Y$_{4}$Al$_{4}$O$_{11}$ (Pm), Ca$_\text{Y}$ defect (site 1 of 4), substituted fraction x = 1/8 | r2SCAN+D3(BJ) (remark: doubtful) | net μ$_{spin}$ per cell: 1 Bohr magnetons
CaY$_{2}$ZrO$_{6}$ (R3), Ba$_\text{Y}$ defect (site 2 of 2), substituted fraction x = 1/8 | MGGAC | net μ$_{spin}$ per cell: 0.997 Bohr magnetons | max. atomic spin moment m$_{s}$: 0.120 Bohr magnetons
TiGeO$_{4}$ (Pmmm), F$_\text{O}$ defect (next to 1 Ge and 2 Ti), substituted fraction x = 1/24 | DFT (PBEsol) (remark: doubtful: the moment doesn't fit the electron count, so bands are partly filled on this k-mesh) | net μ$_{spin}$ per cell: 0.827 Bohr magnetons | max. atomic spin moment m$_{s}$: 0.239 Bohr magnetons
MgV2O4 (I41/amd), Bi substituting for V, 1 in 8 | HSE06 hybrid DFT | net μ$_{spin}$ per cell: 2 Bohr magnetons | max. atomic spin moment m$_{s}$: 1.642 Bohr magnetons
Li$_{5}$PS (P4/mmm), Ge$_\text{P}$ defect, substituted fraction x = 1/8 | r2SCAN meta-GGA (remark: doubtful) | net μ$_{spin}$ per cell: 0.259 Bohr magnetons | max. atomic spin moment m$_{s}$: 0.064 Bohr magnetons
Mg$_{11}$MnB$_{4}$N$_{12}$ (Cm), near pair | MS-PBEl | net μ$_{spin}$ per cell: 8 Bohr magnetons | max. atomic spin moment m$_{s}$: 4.030 Bohr magnetons
PdGeS3, Fe substituting for Pd in a sheet, 1 in 4 | PBEsol+SOC (remark: doubtful: the moment doesn't fit the electron count, so bands are partly filled on this k-mesh) | net μ$_{spin}$ per cell: 1.881 Bohr magnetons | max. atomic spin moment m$_{s}$: 1.678 Bohr magnetons | magnitude of the largest atomic orbital magnetic moment: 0.093 Bohr magnetons
pyrite-type SiN$_{2}$, Cl$_\text{Si}$ defect, substituted fraction x = 1/16 | DFT (PBEsol) | net μ$_{spin}$ per cell: 1 Bohr magnetons | max. atomic spin moment m$_{s}$: 0.267 Bohr magnetons
Ba4Ti3O10 (Fmm2), P substituting for O (site 2 of 4), 1 in 20 | DD-RSH-CAM | net μ$_{spin}$ per cell: 1 Bohr magnetons | max. atomic spin moment m$_{s}$: 0.804 Bohr magnetons
Mo$_{2}$SSe$_{2}$Te (P-6m2), neutral V$_\text{Mo}$ defect (next to 3 Se and 3 Te), 36 atoms per supercell | DFT-LDA | net μ$_{spin}$ per cell: 0.003 Bohr magnetons | max. atomic spin moment m$_{s}$: 0.000 Bohr magnetons
MgCoCrS4 (Imma), V substituting for Cr, 1 in 4 | r2SCAN meta-GGA | net μ$_{spin}$ per cell: 11 Bohr magnetons | max. atomic spin moment m$_{s}$: 2.852 Bohr magnetons
InGaP$_{2}$ (P-4m2), Si$_\text{Ga}$ defect (site 3 of 3), substituted fraction x = 1/8 | DFT-LDA (remark: doubtful) | net μ$_{spin}$ per cell: 0.000 Bohr magnetons | max. atomic spin moment m$_{s}$: 0.000 Bohr magnetons
RbCrCl$_{3}$ (C2/c), Bi$_\text{Cr}$ defect (site 2 of 2), substituted fraction x = 1/8 | DFT (PBEsol) (remark: not the ground state; doubtful: two programs disagree under PBEsol) | net μ$_{spin}$ per cell: 29 Bohr magnetons
langasite-type Ca$_{3}$Ga$_{3}$Si$_{2}$TaO$_{14}$, N$_\text{O}$ defect (next to 1 Ga and 1 Si), substituted fraction x = 1/28 | DFT (PBEsol) | net μ$_{spin}$ per cell: 1 Bohr magnetons | max. atomic spin moment m$_{s}$: 0.553 Bohr magnetons
pseudobrookite magnesium dititanate, Ir$_\text{Mg}$ defect, substituted fraction x = 1/6 | r2SCAN meta-GGA (remark: doubtful) | net μ$_{spin}$ per cell: 1 Bohr magnetons
Mg$_{14}$CrGa (P-6m2), neutral V$_\text{Mg}$ defect (next to 2 Ga and 10 Mg), 32 atoms per supercell | DFT (PBEsol) (remark: doubtful) | net μ$_{spin}$ per cell: 7.539 Bohr magnetons